## Mo self-diffusion along the Σ7 (321)[-111] symmetric tilt grain boundary in bcc Mo
r2SCAN results
remark: this method missed its lab check
Mo monovacancy formation energy: 1.64 eV
molybdenum self-interstitial formation energy: 1.72 eV